Simulation summary

Q: What does rev-vdW-DF2 give for adsorbed N atom on Mo(111)?
A: The minimum bond length from adsorbed-species nitrogen to surface molybdenum is 2.03 angstrom.